DFT results

Ca2CoNi3 in C2/m, +3.6% uniaxial strain along [010], other dimensions held by DFT-PBEsol → ⟨dNN⟩ 2.622 Å, shortest Co–neighbor distance in the first coordination shell 2.472 Å, longest Co–X distance (X = first-shell neighbor) 2.507 Å
Fe2Pt3Pd2 in No. 12, on the lattice of Fe2Pt3Ni2 by DFT-PBEsol → ⟨dNN⟩ 2.561 Å, avg. NN distance at the Pd site (12 neighbors) 2.640 Å
Ta3SBr7 in Cm, +3% uniaxial strain along [010], other dimensions held by r2SCAN+D3(BJ) → ⟨dNN⟩ 2.560 Å, shortest Ta–neighbor distance in the first coordination shell 2.393 Å, longest Ta–X distance (X = first-shell neighbor) 2.890 Å
Ta5Nb2 in I4/mmm, -4.5% biaxial strain in the (001) plane, other dimensions held by DFT-r2SCAN → ⟨dNN⟩ 2.772 Å, shortest Ta–neighbor distance in the first coordination shell 2.774 Å, longest Ta–X distance (X = first-shell neighbor) 2.787 Å
Ag2Cu2Zn in No. 166, on the lattice of Pt2Cu2Zn by DFT-r2SCAN → ⟨dNN⟩ 2.584 Å, avg. NN distance at the Ag site (12 neighbors) 2.748 Å
Ti5In4 in No. 139, +2.25% shear strain between [100] and [001] by DFT-r2SCAN → ⟨dNN⟩ 2.847 Å, shortest In–neighbor distance in the first coordination shell 2.888 Å, longest In–X distance (X = first-shell neighbor) 3.406 Å
V5Ni in No. 194, +1.8% shear strain between [1-100] and [0001] by DFT-r2SCAN → ⟨dNN⟩ 2.483 Å, shortest V–neighbor distance in the first coordination shell 2.319 Å, longest V–X distance (X = first-shell neighbor) 3.100 Å
Ti5Rh4Al in No. 123, on the lattice of Ti5Mo4Al by DFT-r2SCAN → ⟨dNN⟩ 2.727 Å, avg. NN distance at the Rh site (14 neighbors) 2.912 Å
ZrTiVS6 in No. 8, on the lattice of ZrTiVSe6 by r2SCAN+D3(BJ) → ⟨dNN⟩ 2.403 Å, avg. NN distance at the S site (3 neighbors) 2.482 Å
RuCu3Ga5 in No. 119, on the lattice of RuCu3Al5 by DFT-r2SCAN → ⟨dNN⟩ 2.414 Å, average distance from the Ga site to the atoms in its nearest-neighbour shell 2.681 Å
H2V2O5 in No. 12, +2.4% biaxial strain in the (001) plane, other dimensions held by DFT-r2SCAN → ⟨dNN⟩ 1.404 Å, shortest O–neighbor distance in the first coordination shell 1.003 Å, longest O–X distance (X = first-shell neighbor) 1.792 Å
Ni5Ag3 in Cmmm, on the lattice of Ni5Cu3 by DFT-r2SCAN → ⟨dNN⟩ 2.444 Å, avg. NN distance at the Ag site (12 neighbors) 2.490 Å
Th4N2Sb2SO in No. 21, on the lattice of Th4N2Bi2SO by DFT-r2SCAN → ⟨dNN⟩ 2.631 Å, avg. NN distance at the Sb site (20 neighbors) 3.851 Å
MnGa4 in No. 229, +4.5% shear strain between [110] and [001] by DFT-r2SCAN (remark: not the ground state) → ⟨dNN⟩ 2.392 Å, shortest Ga–neighbor distance in the first coordination shell 2.351 Å, longest Ga–X distance (X = first-shell neighbor) 2.453 Å
Ba2AlBiO6 in No. 139, on the lattice of Sr2AlBiO6 by DFT-HSE06 → ⟨dNN⟩ 2.094 Å, avg. NN distance at the Ba site (8 neighbors) 2.799 Å
YZr4O10 in No. 87, +4.5% shear strain between [110] and [001] by DFT-r2SCAN → ⟨dNN⟩ 2.189 Å, shortest Zr–neighbor distance in the first coordination shell 2.169 Å, longest Zr–X distance (X = first-shell neighbor) 2.275 Å
C5H4N2O3Se2 in No. 2, on the lattice of C5H4N2O3S2 by r2SCAN+D3(BJ) → ⟨dNN⟩ 1.249 Å, avg. NN distance at the Se site (2 neighbors) 1.893 Å
BaSrRhGe in R3m, -3% biaxial strain in the (0001) plane, other dimensions held by DFT-r2SCAN → ⟨dNN⟩ 2.844 Å, shortest Ge–neighbor distance in the first coordination shell 2.434 Å, longest Ge–X distance (X = first-shell neighbor) 2.434 Å
zincblende mercury selenide, +1.2% shear strain between [110] and [001] by DFT-r2SCAN → ⟨dNN⟩ 2.681 Å, shortest Hg–neighbor distance in the first coordination shell 2.681 Å, longest Hg–X distance (X = first-shell neighbor) 2.682 Å
zirconium diselenide in No. 129, on the lattice of PuSe2 by DFT-PBEsol → ⟨dNN⟩ 2.887 Å, avg. NN distance at the Zr site (9 neighbors) 2.946 Å
scheelite-type lutetium orthovanadate, +3% uniaxial strain along [110], other dimensions held by DFT-r2SCAN → ⟨dNN⟩ 1.833 Å, shortest Lu–neighbor distance in the first coordination shell 2.322 Å, longest Lu–X distance (X = first-shell neighbor) 2.373 Å
Sc4C2SbAs in No. 187, +1% biaxial strain in the (11-20) plane, other dimensions held by DFT-r2SCAN → ⟨dNN⟩ 2.481 Å, shortest As–neighbor distance in the first coordination shell 2.792 Å, longest As–X distance (X = first-shell neighbor) 2.814 Å
Sr2HfNiO6 in No. 123, -2.25% biaxial strain in the (110) plane, other dimensions held by DFT-r2SCAN → ⟨dNN⟩ 2.057 Å, shortest Sr–neighbor distance in the first coordination shell 2.650 Å, longest Sr–X distance (X = first-shell neighbor) 2.845 Å
Ag2HfSeO6 in Fm-3m, on the lattice of Ag2HfTeO6 by DFT-HSE06 → ⟨dNN⟩ 2.053 Å, avg. NN distance at the Se site (6 neighbors) 1.830 Å
Nb5Ta4Co in No. 123, on the lattice of Nb5Mo4Co by DFT-r2SCAN → ⟨dNN⟩ 2.743 Å, average distance from the Ta site to the atoms in its nearest-neighbour shell 2.896 Å
hexagonal-diamond Ge in P63/mmc, +4.5% shear strain between [0001] and [1-100] by DFT-r2SCAN → ⟨dNN⟩ 2.441 Å, shortest Ge–neighbor distance in the first coordination shell 2.439 Å, longest Ge–X distance (X = first-shell neighbor) 2.469 Å
lead sulfide in No. 186, +2% biaxial strain in the (0001) plane, other dimensions held by r2SCAN+rVV10 → ⟨dNN⟩ 2.701 Å, shortest Pb–neighbor distance in the first coordination shell 2.701 Å, longest Pb–X distance (X = first-shell neighbor) 2.702 Å
Ti3Ni3Ge2Si in No. 44, on the lattice of Ti3Pt3Ge2Si by DFT-r2SCAN → ⟨dNN⟩ 2.527 Å, avg. NN distance at the Ni site (8 neighbors) 2.565 Å
lutetium oxide in No. 63, -3% biaxial strain in the (010) plane, other dimensions held by DFT-r2SCAN → ⟨dNN⟩ 2.168 Å, shortest Lu–neighbor distance in the first coordination shell 2.127 Å, longest Lu–X distance (X = first-shell neighbor) 2.595 Å
BaCoSn3 in No. 107, +1.2% shear strain between [110] and [001] by DFT-r2SCAN → ⟨dNN⟩ 2.717 Å, shortest Ba–neighbor distance in the first coordination shell 3.462 Å, longest Ba–X distance (X = first-shell neighbor) 3.867 Å
Ga3Al5PAs7 in Pm, on the lattice of In3Al5PAs7 by DFT-r2SCAN → ⟨dNN⟩ 2.500 Å, avg. NN distance at the Ga site (4 neighbors) 2.519 Å
Rb6H4ClF in No. 12, on the lattice of K6H4ClF by DFT-HSE06 → ⟨dNN⟩ 2.833 Å, avg. NN distance at the Rb site (6 neighbors) 2.887 Å